The point defect In_Cu in L12 AuCu3 (16.7% In) was studied in SG4, where its DOS within ~0.4 eV of EF equals 0.297 states/eV per atom. Within DFT-r2SCAN, the point defect Cu_Al (6-fold site) in δ-Al3Ni2 in P-3m1 (1 in 18) (remark: doubtful) is found to have a substitution energy E_sub of 1.67 eV. Within PET-MAD-S 1.6 (machine-learned potential), MgZn2-type KAg2(10-10) (9.9 Å film) is found to have a surface energy of 0.33 J m-2. Within DFT-HSE06, ordered Ga0.4Al0.6P(100) in C2 (8.6 Å film) is found to have a surface energy of 1.61 J m-2. The point defect Se_S in BH3S in Pmc21 (1 in 12) was studied in DFT (LDA), where its calculated widest gap in the density of states around EF equals 4.099 eV and its calculated energy gap between occupied and unoccupied states equals 4.099 eV. Within OFR2, a thin (10-11)-oriented layer of chromium rhodium carbide Cr2Rh2C (about 9 Å thick (on the ordered crystal's own axes), with Mo for the outermost Cr) is found to have a calculated band gap of 0.00 eV. The neutral point defect V_In in intermetallic Mn2Pd4InSn in R-3m (32-atom cell) was studied in DFT-HSE06 (remark: doubtful), where its total spin moment ms of the cell equals 36.81 μ_B. Within HISS, intermetallic Ni8Al(001) in I4/mmm (7.0 Å film) (remark: doubtful: the run may have ended in a false, metastable or unconverged electronic or spin state) is found to have a net magnetization of 0.78 Bohr magnetons per atom.